DFT results

We ran r2SCAN+rVV10 on orthorhombic Cs$_{3}$NpS$_{4}$ [Cmmm, orthorhombic] and found that its convex hull distance ΔE$_{hull}$ is 78 meV/atom, its cohesive energy is 3.94 eV/atom, its theoretical density is 4.59 g/cm³ and its heat of formation with spin-orbit effects included is -1.501 eV/atom.

When the 99Ru Mössbauer spectrum of MgRu5Ga6 [Immm] is calculated with r²SCAN, the average Mössbauer isomer shift (IS) referenced to ruthenium metal is -0.64 mm/s.

When monoclinic Pd$_{6}$CuSb$_{2}$ [C2/m, monoclinic] is calculated with r²SCAN, the real dielectric function ε$_{1}$(633 nm) is -5.3 and the optical dielectric constant (imaginary part, 633 nm) is 13.

When orthorhombic Ni$_{2}$RhPt$_{5}$ [Pbam, orthorhombic] is calculated with r²SCAN, the ω$_{p}$ is 5.22 eV, the rms band velocity at the Fermi level is 3.45 ×10⁵ m/s, the ρλ is 7.40 ×10⁻¹⁶ Ω m², the minimum plasma frequency is 5.05 eV, the maximum plasma frequency is 5.35 eV and the product of resistivity and electron mean free path along the most favourable axis is 7.01 ×10⁻¹⁶ Ω m².

When hexagonal LaSc$_{2}$Cu$_{6}$ [P6/mmm, hexagonal] is calculated with r²SCAN, the volume-normalized absorption cross section of a small nanosphere in water (400–700 nm) is 24 μm²/μm³ and the volume-normalized absorption cross section of a small nanosphere in water (700–1350 nm) is 3.9 μm²/μm³.

We ran r2SCAN+rVV10 on rhombohedral BaSrPdZn [R3m, rhombohedral] and found that its stiffness matrix element C$_{11}$ is 50.5 GPa, its stiffness matrix element C$_{12}$ is 26.5 GPa, its stiffness matrix element C$_{13}$ is 11.2 GPa, its stiffness matrix element C$_{33}$ is 30.5 GPa, its stiffness matrix element C$_{44}$ is 4.8 GPa and its stiffness matrix element C$_{14}$ is 2.1 GPa.

When Na5Ti2F13 [C2/m] is calculated with r²SCAN, the energy separation between the two highest valence bands is 0.00 eV.

When Zn3In2S6 [P3m1] is calculated with r2SCAN+rVV10 shifted to the HSE06 gap, the n$_{⊥c}$ (λ = 589 nm) is 2.71 and the refractive index along the c axis at 589 nm is 2.62.

We ran HSE on rhombohedral AlSe [R-3m, rhombohedral] and found that its computed band gap is 1.8 eV.

When K2AgLaBr6 [P21/c] is calculated with r2SCAN+rVV10, the m$_{e}$* along b is 17 m_e and the m$_{e}$* at 23° from the (100) plane normal is 50 m_e.

We ran r²SCAN on ThMoB4 [Cmmm] and found that its mean local plus induced spin moment per Mo atom is 0.34 μB.

When orthorhombic Eu$_{3}$Pd$_{4}$As$_{4}$ [Pmmm, orthorhombic] is calculated with r²SCAN, the ΔE$_{f}$ is -1.0 eV/atom.